{"formula": "the aqueous cleavage of the Si-O bond of Si(OH)F2-OSiH3 (a cluster model of SiO2) by HF2⁻ with NH4⁺", "case": "3 further explicit waters, etchant at 1 mol/L, its parts already together, associative path", "xc": "ωB97M-V/SMD//B3LYP-D4", "remark": "this method missed its lab check", "ΔE_elec of the adduct intermediate Int3 vs. separated reactants [kJ/mol]": -71.6, "electronic energy of the 4th TS (H is transferred) minus the sum of the electronic energies of the isolated reactants [kJ/mol]": -70.9, "electronic energy of the fourth intermediate (an adduct) with respect to the isolated reactants [kJ/mol]": -79.3, "ΔEel(TS5, Si–O cleavage) vs. separated reactants [kJ/mol]": -66.7, "electronic energy of the product complex relative to the isolated reactants [kJ/mol]": -86.8}
{"formula": "Si–N bond cleavage by aqueous HF₂⁻ in the silicon nitride cluster model Si(OH)₃-NHSiF₃", "case": "3 added explicit waters, c(etchant) = 1 mol/L, along the associative path", "xc": "ωB97M-V/SMD//B3LYP-D4", "remark": "this method missed its lab check", "ΔE_elec of the adduct intermediate Int3 vs. separated reactants [kJ/mol]": -65.4, "electronic energy of the fourth transition state (Si–N bond breaking) with respect to the isolated reactants [kJ/mol]": -60.3, "electronic energy of the product complex relative to the isolated reactants [kJ/mol]": -94.5}
{"formula": "aqueous cleavage of the Si-O bond of SiF3-OB(OH)3⁻ (a cluster model of borosilicate glass) by water (helped by H3PO4)", "case": "3 added explicit waters, c(etchant) = 1 mol/L, along the associative path", "xc": "ωB97M-V/SMD//B3LYP-D4", "remark": "this method missed its lab check", "ΔE_elec of the adduct intermediate Int3 vs. separated reactants [kJ/mol]": -72.8, "electronic energy of the fourth transition state relative to the separated reactants (Si-O forms) [kJ/mol]": -56.4, "electronic energy of the fourth intermediate (an adduct) with respect to the isolated reactants [kJ/mol]": -89.9, "ΔEel(TS5, Si–O cleavage) vs. separated reactants [kJ/mol]": -54.7, "electronic energy of the product complex relative to the isolated reactants [kJ/mol]": -83.3}
{"formula": "Si–N bond-breaking reaction between H₂SO₄ and Si(NH₂)₂(OH)-NHSiH₃ (silicon nitride in the cluster approximation) under aqueous conditions", "case": "3 extra explicit H2O, [preassociated etchant] = 1 M, associative mechanism", "xc": "ωB97M-V/SMD//B3LYP-D4", "remark": "this method missed its lab check", "ΔE_elec of the adduct intermediate Int3 vs. separated reactants [kJ/mol]": -171.6, "electronic energy of the 4th TS (H is transferred) minus the sum of the electronic energies of the isolated reactants [kJ/mol]": -149.6, "electronic energy of the fourth intermediate (an adduct) with respect to the isolated reactants [kJ/mol]": -161.1, "electronic energy of the fifth transition state relative to the separated reactants (Si-O forms) [kJ/mol]": -141.8, "fifth-intermediate (adduct) electronic energy referenced to the reactants at infinite separation [kJ/mol]": -194.1, "electronic energy of the sixth transition state relative to the separated reactants (Si-N breaks) [kJ/mol]": -164.5}
{"formula": "aqueous cleavage of the Sn-O bond of Sn(OH)3-OGa(OH)2(H2O) (a cluster model of an oxide of In, Ga, Zn or Sn, such as IGZO or ITO) by H3PO4", "case": "3 additional explicit H₂O, etchant at 1 mol L⁻¹, path starting with binding of the new group at the metal center", "xc": "ωB97M-V/SMD//B3LYP-D4", "remark": "this method missed its lab check; includes the metal's uptake of water; the metal may hold too few waters; forms with a further bridge, which can be much lower, were left out", "electronic energy of the third intermediate relative to the separated reactants (with the bond whole and a new group other than water on the metal) [kJ/mol]": -169.7, "electronic energy of the fourth transition state (Sn–O bond breaking) with respect to the isolated reactants [kJ/mol]": -119.6, "electronic energy of the product complex relative to the isolated reactants [kJ/mol]": -116.7}
{"formula": "the aqueous cleavage of the Si-O bond of Si(OSiH3)2(NH2)-OSiH3 (a cluster model of silicon oxynitride) by HF", "case": "3 further explicit waters, etchant at 1 mol/L, associative path", "xc": "ωB97M-V/SMD//B3LYP-D4", "remark": "this method missed its lab check", "ΔE_elec of the adduct intermediate Int3 vs. separated reactants [kJ/mol]": -79.0, "electronic energy of the fourth intermediate (an adduct) with respect to the isolated reactants [kJ/mol]": -78.8, "electronic energy of the product complex relative to the isolated reactants [kJ/mol]": -102.5}
{"formula": "the aqueous cleavage of the Si-N bond of Si(NH2)2F-NHSiH3 (a cluster model of silicon nitride) by acid hydrolysis with H3O⁺", "case": "1 further explicit water, etchant at 1 mol/L, associative path", "xc": "ωB97M-V/SMD//B3LYP-D4", "remark": "this method missed its lab check; with so few waters the separated reactants lie too high, so the etchant seems too reactive", "ΔE_elec of the adduct intermediate Int3 vs. separated reactants [kJ/mol]": -205.8, "electronic energy of the fourth transition state (Si–N bond breaking) with respect to the isolated reactants [kJ/mol]": -172.8, "electronic energy of the product complex relative to the isolated reactants [kJ/mol]": -206.7}
{"formula": "the aqueous cleavage of the Si-O bond of Si(OH)F2-OSiH3 (a cluster model of SiO2) by water (helped by NH4⁺)", "case": "3 further explicit waters, etchant at 1 mol/L, associative path", "xc": "ωB97M-V/SMD//B3LYP-D4", "remark": "this method missed its lab check", "ΔE_elec of the adduct intermediate Int3 vs. separated reactants [kJ/mol]": -20.5, "electronic energy of the fourth transition state (Si–O bond breaking) with respect to the isolated reactants [kJ/mol]": -20.1, "electronic energy of the product complex relative to the isolated reactants [kJ/mol]": -33.1}